Calculated properties

ScPtSi [Pnma, no. 62] by r2SCAN meta-GGA -> volume-normalised absorption cross-section of a small spherical particle in water over 400–700 nm 16 μm²/μm³, volume-normalised absorption cross-section of a small spherical particle in water over 700–1350 nm 7.1 μm²/μm³
Sr₃Ir₄Ge₄ [Immm, no. 71] by r2SCAN meta-GGA -> volume-normalised absorption cross-section of a small spherical particle in water over 400–700 nm 19 μm²/μm³, volume-normalised absorption cross-section of a small spherical particle in water over 700–1350 nm 5.3 μm²/μm³